* amorphous In-Ga-Zn oxide (In:Ga:Zn = 2:1:2), H atom (neighbours Zn at 1.79 Å (which has 3 O), In at 1.96 Å (4 O), In at 2.42 Å (5 O); nearest O at 2.84 and 2.85 Å) at an O vacancy holding two H (charge +1; as two H on metals; the missing O was bonded to 3 In and 1 Zn; nearest metals In at 2.0 Å, Zn at 2.1 Å, In at 2.3 Å, In at 2.5 Å and Zn at 3.6 Å): HSE06 on r2SCAN geometries (remark: a learned potential made the glass; the structure isn't a minimum in HSE06; this form is never the stable one in HSE06) net s spin on the atom (in its PAW sphere) 0.022 electrons
* amorphous InGaZnO4, O atom (neighbours Ga at 1.84 Å (which has 4 O), Zn at 1.95 Å (4 O), In at 2.12 Å (4 O); 3.2 Å from the defect) at an O vacancy (charge +1; the missing O was bonded to 1 In and 3 Zn; nearest metals Zn at 2.0 Å, In at 2.1 Å, Zn at 2.2 Å, Zn at 2.5 Å and Zn at 3.4 Å): LAK on r2SCAN geometries (remark: a learned potential made the glass; it may ionize in a larger cell; this form is never the stable one in HSE06) net s spin on the atom (in its PAW sphere) 0.006 electrons, net p spin on the atom (in its PAW sphere) 0.052 electrons
* amorphous Ga-Zn oxide (Ga:Zn = 5:1), O atom (neighbours Ga at 1.90 Å (which has 3 O), Ga at 1.91 Å (4 O), Ga at 1.92 Å (4 O); 3.18 Å from the defect) at an O vacancy holding one H (charge 0; as H on metal; the missing O was bonded to 3 Ga; nearest metals Ga at 1.7 Å, Ga at 1.8 Å, Ga at 2.4 Å, Ga at 3.4 Å and Ga at 3.7 Å): LAK on r2SCAN geometries (remark: a learned potential made the glass; this form is never the stable one in HSE06) net s spin on the atom (in its PAW sphere) 0.006 electrons, net p spin on the atom (in its PAW sphere) 0.053 electrons
* Ga2O3 (amorphous), Ga atom (neighbours O at 1.82, 1.84, 1.89 and 1.91 Å; nearest metal Ga at 2.82 Å; 5.13 Å from the defect) at an O vacancy holding one H (charge 0; as H on metal; the missing O was bonded to 3 Ga; nearest metals Ga at 1.9 Å, Ga at 2.0 Å, Ga at 2.4 Å, Ga at 3.4 Å and Ga at 3.6 Å): DFT (r2SCAN) (remark: a learned potential made the glass; it may ionize in a larger cell; this form is never the stable one in HSE06) net s spin on the atom (in its PAW sphere) 0.007 electrons, net p spin on the atom (in its PAW sphere) 0.001 electrons, net d spin on the atom (in its PAW sphere) 0.000 electrons